formula, system, functional, remark, "log10 of the equilibrium fractional coverage by the intact molecule at 250 °C, ignoring reactions"
a-SiO₂ (4.1 OH/nm²), "tricarbonyl(trimethylenemethane)ruthenium adsorbed on a full inhibitor layer of acetic acid (bound by AcOH + OH* → C2H3O2* + H2O; 3.4 per nm²), surface cell area 1.45 nm², p = 10 Pa", transition-state theory on r²SCAN+rVV10, not checked against measurements; one patch of a glass that a learned potential made; the slab has a lower form; with estimated vibrations, -8.6